MoV(110) [Fd3̄m, cubic], 12.9 Å film by v2-sregTM => workfunction 4.76 eV
B2 InLa by LDA+SOC => electronic density of states near the Fermi level (within about 0.4 eV) 0.808 states/eV per atom
SnSiGe₂ [P4̄m2, tetragonal], substitutional Ga on the Si site (Ga(Si)) (site 2 of 2), 1 in 6 by DFT-r2SCAN => substitution energy -0.15 eV
rocksalt magnesium selenide [Fm3̄m, cubic] by DFT-PBEsol => relative permittivity εr (electronic contribution, averaged over directions) 6.635, directionally averaged long-wavelength refractive index 2.576, signed birefringence (nε − nω) 0.000 [measured: electronic permittivity = 5.95 (rock-salt), refractive index = 2.48 (halite type, at 589 nm)]
Sn2SiGeO8 [C2] by MACE-MPA-0 (machine-learned potential) => volume per atom 18.2 Å3/atom
CoAgCs₂I₆ [P3̄m1, trigonal] by DFT-r2SCAN (remark: doubtful) => hole eff. mass (directional harmonic avg.) 2.087 m₀
Hf₆Si₂P [P31m, trigonal], neutral Si on the P site (Si(P)), 54-atom cell, from the pure elements by DFT-PBEsol => energy of formation 1.12 eV
Ga5Al3P5As3 [P1] by DFT-HSE06 => calculated largest gap near EF 1.173 eV, calculated gap between the highest occupied and lowest unoccupied levels 1.173 eV
MoNb₄(110) [I4/m, tetragonal], 5.1 Å film by DFT (LDA) => electronic density of states near the Fermi level (within about 0.2 eV) 1.287 states/eV per atom
AlCu₂Pt [C2/m, monoclinic], neutral Cu on the Pt site (Cu(Pt)), 36-atom cell, from the pure elements by DFT (LDA) (remark: doubtful: it includes the strain energy of another functional's geometry) => energy of formation 1.23 eV
Al₂CoSi₂ [C2/m, monoclinic] by DFT-PBEsol => electronic density of states near the Fermi level (within about 0.2 eV) 0.296 states/eV per atom, Hill shear modulus 62.12 GPa, E_Hill 161.1 GPa, ν (Hill average) 0.297, polycrystalline P-wave velocity 7.309 km/s, polycrystalline shear wave velocity 3.928 km/s
Bi₂Au₂NaK₃ [Pm, monoclinic] by DFT-PBEsol => formation energy -0.37 eV per atom
Ag₈MgSr₃ [Cm, monoclinic], neutral interstitial Sr (Srᵢ), 36-atom cell, from the pure elements by r2SCAN+D3(BJ) (remark: doubtful: it includes the strain energy of another functional's geometry) => energy of formation 0.76 eV
AgCdInSe3 [Cm] by MACE-MPA-0+D3(BJ) (machine-learned potential) => Hill shear modulus 9.82 GPa, E_Hill 27.51 GPa, ν (Hill average) 0.401, polycrystalline P-wave velocity 3.252 km/s, polycrystalline shear wave velocity 1.323 km/s, θD from elastic constants 146.5 K
Sn₂Al₃CoLa₃ [P6̄2m, hexagonal] by MACE-MPA-0 (machine-learned potential) => B0 59 GPa
AlLaS₃ [R3̄c, rhombohedral] by DFT-r2SCAN => hole eff. mass (directional harmonic avg.) 0.494 m₀
Bi₂Sn₆Pd [P31m, trigonal], neutral Bi-site vacancy (V(Bi)), 27-atom cell by DFT-r2SCAN => electronic density of states near the Fermi level (within about 0.4 eV) 0.410 states/eV per atom
Tl₅Te₂Br [I4/mcm, tetragonal], neutral Tl on the Te site (Tl(Te)), 32-atom cell, from the pure elements by DFT-PBEsol => energy of formation 1.93 eV
Al₂NiPd₃Zr₂(112̄0) [P3m1, trigonal], 8.4 Å film by HISS => electronic density of states near the Fermi level (within about 0.2 eV) 0.419 states/eV per atom
HfFeIr2Ni2Ga2 [P-4m2] by BEEF-vdW => electronic density of states near the Fermi level (within about 0.4 eV) 0.556 states/eV per atom, spin polarisation near the Fermi level -36.46 %, largest atomic spin magnetic moment 2.478 Bohr magnetons
Bi₂Sb₂S₃Te₃, neutral Bi-site vacancy (V(Bi)) in a sheet, 20-atom cell by DFT-HSE06 (remark: doubtful) => total spin moment per cell 0.000 Bohr magnetons, largest atomic spin magnetic moment 0.032 Bohr magnetons
NiCoFe₆ [R3̄m, rhombohedral], neutral Co on the Fe site (Co(Fe)) (next to 8 Fe), 32-atom cell, from the pure elements by r2SCAN+rVV10 => energy of formation -0.46 eV
CuCs₄Br₃ [Cmmm, orthorhombic] by DFT-PBEsol => volume per atom 46.7 Å3/atom
palladium diselenide (PdSe₂) [Pa3̄, cubic], substitutional Cr on the Pd site (Cr(Pd)), 1 in 8 by DFT (LDA) (remark: doubtful: it includes the strain energy of another functional's geometry) => substitution energy 0.29 eV